Simulation summary

Rb2NpNb3O12 [R-3m] by r2SCAN shifted to the HSE06 gap → zero-frequency electronic refractive index 2.11, electronic dielectric constant 4.44, real refractive index (589 nm) 2.20, birefringence in the long-wavelength limit 0.048, optical anisotropy Δn (589 nm) 0.046, photon energy hν at the 1 per micron onset of direct absorption 3.48 eV
P4O7 [P21/c] by r2SCAN+rVV10 shifted to the HSE06 gap → zero-frequency electronic refractive index 1.74, electronic dielectric constant 3.03, real refractive index (589 nm) 1.77, birefringence in the long-wavelength limit 0.050, optical anisotropy Δn (589 nm) 0.054, Abbe coefficient 38
orthorhombic C10H10Cl5FeN2 [No. 40] by r2SCAN+rVV10 shifted to the HSE06 gap → zero-frequency electronic refractive index 1.87, electronic dielectric constant 3.50, real refractive index (589 nm) 1.95, birefringence in the long-wavelength limit 0.202, optical anisotropy Δn (589 nm) 0.240, Abbe coefficient 13
trigonal AsMgO6V [No. 163] by r2SCAN shifted to the HSE06 gap → zero-frequency electronic refractive index 2.29, electronic dielectric constant 5.25, real refractive index (589 nm) 2.46, birefringence in the long-wavelength limit 0.222, optical anisotropy Δn (589 nm) 0.254, Abbe coefficient 8.7
BaAgF5 [P-1] by r2SCAN shifted to the HSE06 gap → zero-frequency electronic refractive index 1.74, electronic dielectric constant 3.01, real refractive index (589 nm) 1.79, birefringence in the long-wavelength limit 0.332, optical anisotropy Δn (589 nm) 0.392, Abbe coefficient 14
KYMo2O8 [P-3m1] by r2SCAN shifted to the HSE06 gap → zero-frequency electronic refractive index 1.80, electronic dielectric constant 3.23, real refractive index (589 nm) 1.84, birefringence in the long-wavelength limit 0.047, optical anisotropy Δn (589 nm) 0.049, Abbe coefficient 30
trigonal BiInO6Te [No. 163] by r2SCAN shifted to the HSE06 gap → zero-frequency electronic refractive index 2.11, electronic dielectric constant 4.46, real refractive index (589 nm) 2.19, birefringence in the long-wavelength limit 0.032, optical anisotropy Δn (589 nm) 0.028, Abbe coefficient 20
monoclinic Br8Mn3Tl2 [No. 12] by r2SCAN+U+rVV10 shifted to the HSE06 gap → zero-frequency electronic refractive index 1.97, electronic dielectric constant 3.88, real refractive index (589 nm) 2.03, birefringence in the long-wavelength limit 0.071, optical anisotropy Δn (589 nm) 0.084, Abbe coefficient 22